- 4H-SiC, platinum hopping between interstitial positions, path: the lowest for long-range travel within one plane, charge 0: hybrid DFT (HSE06) (remark: not checked against measurements) lowest principal value of the saddle's elastic dipole less the ground state's orientation average (positive if it expands the crystal) -10.2 eV, middle principal value of the saddle's elastic dipole less the ground state's orientation average (positive if it expands the crystal) 3.1 eV, highest principal value of the saddle's elastic dipole less the ground state's orientation average (positive if it expands the crystal) 13.0 eV
- HfO2 [Pca21], K migration by the interstitial mechanism, path: the lowest for long-range travel along one line, charge +1: hybrid DFT (HSE06) (remark: a rival form or path lies close; not checked against measurements) lowest principal value of the saddle's elastic dipole less the ground state's orientation average (positive if it expands the crystal) -14.4 eV, middle principal value of the saddle's elastic dipole less the ground state's orientation average (positive if it expands the crystal) 4.2 eV, highest principal value of the saddle's elastic dipole less the ground state's orientation average (positive if it expands the crystal) 19.5 eV
- diamond cubic Si [Fd-3m], As migration by the interstitial mechanism, path: the lowest for long-range travel, charge -1: DFT (r2SCAN) (remark: this method missed its lab check) lowest principal value of the saddle's elastic dipole less the ground state's orientation average (positive if it expands the crystal) -6.8 eV, middle principal value of the saddle's elastic dipole less the ground state's orientation average (positive if it expands the crystal) -3.6 eV, highest principal value of the saddle's elastic dipole less the ground state's orientation average (positive if it expands the crystal) 12.8 eV